DFT results

Formula  Symmetry  System  Theory  Remark  Defect–defect interaction energy (negative if attractive) [eV]
ClS5Se6Sn4Zr2  Cm, no. 8  two solute atoms far from each other  PET-MAD-S 1.6+D3(BJ) (machine-learned potential)  -  0.298
LaNi4Ti7  I-4m2, no. 119  intermediate pair  SevenNet-l3i5 (machine-learned potential)  -  -0.086
ordered TiTa0.5Nb0.5Al5Hg  Pmm2, no. 25  two solute atoms far from each other  mBEEF  doubtful: it includes the strain energy of another functional's geometry  -0.836
B3Ga10Mg2N3P12  Cm, no. 8  two solute atoms far from each other  r2SCAN+D4  doubtful: it includes the strain energy of another functional's geometry  1.862
In2Al5GeSb6  P1  far pair  PBEsol  doubtful: the reference from which the result counts may be unsound  0.081
AgAu7Hf8In8  P-4m2, no. 115  two solute atoms far from each other  MS-B86bl  doubtful: it includes the strain energy of another functional's geometry  -0.002
Al3As9GaIn5  P1, no. 1  intermediate pair  r2SCAN  doubtful: the reference from which the result counts may be unsound  0.090
Au2Ca6Cu10Ga9Mg3  C2, no. 5  intermediate pair  HSE12s  doubtful: it includes the strain energy of another functional's geometry  -0.009
In3Ga21Te10Br2S12  P3  close pair  PBEsol+D3(BJ)  doubtful: it includes the strain energy of another functional's geometry  0.146
Al7Ir4PbTa4  Fmm2, no. 42  dopants close together  CHGNet 0.3.0 (machine-learned potential)  -  -0.375
N4TaTi7  Immm, no. 71  dopants close together  PET-OMat-S (machine-learned potential)  -  0.104
C33O2Si35  P1, no. 1  intermediate pair  OFR2  doubtful: it includes the strain energy of another functional's geometry  0.072
Ti11PbAu4  I41/amd  far pair  r2SCAN  doubtful  -0.245
NiSb7Te6  Cm  far pair  PBEsol  doubtful  -0.493
CoCr7  P4/mmm, no. 123  intermediate pair  r2SCAN  doubtful: the cells may be in different spin or electronic states, so their differences needn't come from the stated change  4.133
Ru2Co2Cu4Al7Cd  I4mm  far pair  r2SCAN  doubtful: the reference from which the result counts may be unsound  -0.767